{"formula": "AlPt2Y3Mg3", "sg": "No. 157", "xc": "DFT-HSE06", "D(E) averaged from about 0.4 eV below to about 0.4 eV above E_F [states/eV per atom]": 0.597}
{"formula": "InCuMg4", "sg": "No. 15", "xc": "HISS", "D(E) averaged from about 0.4 eV below to about 0.4 eV above E_F [states/eV per atom]": 0.294}
{"formula": "Mo3TiS6Te2", "sg": "No. 1", "case": "neutral Mo monovacancy (VMo) (site 3 of 3), 24-atom cell", "xc": "DFT (LDA)", "remark": "doubtful: the cell, or its vacuum, may be too small for this result", "D(E) averaged from about 0.4 eV below to about 0.4 eV above E_F [states/eV per atom]": 0.574}
{"formula": "ZnRh2Ta", "sg": "No. 139", "case": "substitutional Cu on the Rh site (CuRh), 1 in 16", "xc": "r2SCAN+SOC", "D(E) averaged from about 0.4 eV below to about 0.4 eV above E_F [states/eV per atom]": 0.367}
{"formula": "VTiZrN3", "sg": "No. 156", "case": "substitutional S on the N site (S_N) (next to 3 Ti and 3 V), 1 in 12", "xc": "DFT (LDA)", "D(E) averaged from about 0.4 eV below to about 0.4 eV above E_F [states/eV per atom]": 0.463}
{"formula": "La5Ca", "sg": "No. 123", "case": "substitutional Zr on the Ca site (ZrCa), 1 in 4", "xc": "optB88-vdW", "D(E) averaged from about 0.4 eV below to about 0.4 eV above E_F [states/eV per atom]": 1.593}
{"formula": "Pt3S2Se2Te2", "sg": "No. 156", "case": "neutral Te-on-Pt antisite (TePt) (next to 3 S and 3 Se), 36-atom cell", "xc": "HSE06+D3(BJ)", "D(E) averaged from about 0.4 eV below to about 0.4 eV above E_F [states/eV per atom]": 0.207}
{"formula": "Al2AuZr", "sg": "No. 123", "case": "neutral Al-on-Au antisite (AlAu), 32-atom cell", "xc": "DFT-r2SCAN", "D(E) averaged from about 0.4 eV below to about 0.4 eV above E_F [states/eV per atom]": 0.348}
{"formula": "body-centered cubic Au", "case": "substitutional Ni impurity (NiAu), 6.25% Ni", "xc": "rev-vdW-DF2", "D(E) averaged from about 0.4 eV below to about 0.4 eV above E_F [states/eV per atom]": 0.425}
{"formula": "Co4FeHf", "sg": "No. 216", "xc": "DFT (LDA)", "D(E) averaged from about 0.4 eV below to about 0.4 eV above E_F [states/eV per atom]": 1.362, "degree of spin polarisation around E_F [%]": -57.53, "maximum spin magnetic moment on a single atom [μ_B]": 2.675}
{"formula": "VHfS2Se2", "case": "substitutional Cr on the vanadium site (Cr_V) in a sheet, 1 in 6", "xc": "DFT-r2SCAN", "D(E) averaged from about 0.4 eV below to about 0.4 eV above E_F [states/eV per atom]": 0.344, "degree of spin polarisation around E_F [%]": 76.19, "net magnetic moment of the simulation cell (spin only) [μ_B]": 7.415, "maximum spin magnetic moment on a single atom [μ_B]": 2.807}
{"formula": "Hf4BaS8", "sg": "No. 166", "case": "neutral Hf monovacancy (VHf) (site 1 of 2), 26-atom cell", "xc": "DFT-PBEsol", "remark": "doubtful", "D(E) averaged from about 0.4 eV below to about 0.4 eV above E_F [states/eV per atom]": 0.364}
{"formula": "GaIn5Mg4", "sg": "No. 2", "case": "neutral In-on-Mg antisite (InMg) (next to 1 Ga, 8 In and 3 Mg), 30-atom cell", "xc": "DFT-HSE06", "D(E) averaged from about 0.4 eV below to about 0.4 eV above E_F [states/eV per atom]": 0.346}
{"formula": "Pt3La3Ge", "sg": "No. 2", "case": "neutral Ge monovacancy (VGe), 28-atom cell", "xc": "DFT-r2SCAN", "D(E) averaged from about 0.4 eV below to about 0.4 eV above E_F [states/eV per atom]": 0.690}
{"formula": "CaCr2B6", "sg": "Immm", "xc": "DFT-PBEsol", "D(E) averaged from about 0.4 eV below to about 0.4 eV above E_F [states/eV per atom]": 0.427, "Voigt–Reuss–Hill shear modulus [GPa]": 167.5, "Hill-averaged Young's modulus [GPa]": 401.9, "Poisson's ratio ν_H in the Hill approximation": 0.200, "v_L (polycrystal) [km/s]": 10.21, "v_t (polycrystal) [km/s]": 6.255}
{"formula": "TaSn2", "sg": "P3212", "case": "Ge substituting for Sn, 1 in 18", "xc": "DFT-r2SCAN", "D(E) averaged from about 0.4 eV below to about 0.4 eV above E_F [states/eV per atom]": 0.390}